Task: estimate the r2SCAN meta-GGA result for the (41-50) facet of LaB3O6 (P6_3).
Answer: γ_surf 0.61 J/m2

Q: What does DFT (PBEsol) give for the (110) surface of Sc2Ti2MoIn (P4/mmm)?
A: The electron work function is 4.04 eV.